At the PET-OMat-S (machine-learned potential) level, ordered Mg0.5Cd0.5HfBi [Cmcm] shows a volume of 25.2 Å³ per atom.

According to GGA-PBEsol, Ra2GeO4 [I4/mmm] has a volume of 15.7 Å³ per atom.

At the GGA-PBEsol level, ordered Cu2Zn0.5Cd0.5GeSe4 [Amm2] shows a volume of 22.0 Å³ per atom.

At the GGA-PBEsol level, ordered Na0.5Li0.5O [Cm] shows a volume of 10.3 Å³ per atom.